DFT results

When the (101) Ta2Co2AlSb surface in I-42d (top layer half a layer of Co, then TaSb, Co and TaAl) is calculated with r²SCAN, the outward displacement of the outermost Co atoms relative to the slab centre is -0.20 Å.
We ran HSE06 on the (010) surface of Sr2Ag(AsO4)2 in C2/m (ending in half a plane of O over Sr2AgAs2O4, from the bulk band edges) and found that its E_vac − E_VBM is 7.89 eV.
We ran HSE06 on a random alloy of Al0.923B0.077P in F-43m and found that its calculated energy gap is 2.18 eV.
When a Si-on-Ga substitution in Sr2GaNbO6 in I4/m is calculated with HSE06 (remark: further charges may be stable), the transition level ε(+1/0) measured from the VBM is 4.33 eV and the transition level ε(+1/0) measured down from the CBM is 0.63 eV.
When the (01-12) Zr5C3As2 surface in R-3m (top layer As, then Zr, Zr, C and ZrC) is calculated with r²SCAN, the isotropic surface stress f (tensile positive) is 1.1 N/m.
When the (001) KPdPS4 surface in P42/mnm (top layer half a layer of K, then S, from the bulk band edges) is calculated with r2SCAN+rVV10, the CBM depth below vacuum is 2.60 eV.
When a P-on-Si substitution in pectolite (NaCa2Si3O8(OH)) (2i site at (0.36, 0.76, 0.55), under the growth conditions most favorable for the defect) is calculated with r2SCAN with HSE06 band edges, the defect formation energy of the +1 charge state for EF at the valence band edge is -2.31 eV and the defect formation energy of the -1 charge state for EF at the valence band edge is 8.51 eV.
When a random alloy of CaAl3GaO7 in C2/c is calculated with HSE06, the calculated electronic band gap Eg with SOC included is 5.41 eV and the calculated Eg bowing factor is 0.42 eV.
When zincblende MgS is calculated with r2SCAN with HSE06 band edges, the p-type doping limit above the VBM is 0.51 eV and the EC − EF at the n-type dopability limit is -0.60 eV.
When a Ti-on-Ta substitution in Ta2Pd3Se8 in Pbam (under the most favorable growth conditions for the defect) is calculated with r2SCAN with HSE06 band edges, the defect formation energy of the 0 charge state for EF at the valence band edge is 0.79 eV and the defect formation energy of the -1 charge state for EF at the valence band edge is 0.90 eV.
We ran r²SCAN on the (101) YCoNiSi2 surface in I-4m2 (top layer Y, then Co and, on the other side, top layer Ni, then Si) and found that its average surface energy of the two slab faces is 2.16 J/m² and its mean direction-averaged surface stress (tensile positive) is 0.3 N/m.
We ran r²SCAN on the (101) Ru5Al4Ge surface in P4/mmm (top layer RuAl, then RuAl and RuGe) and found that its isotropic surface stress f (tensile positive) is 1.4 N/m.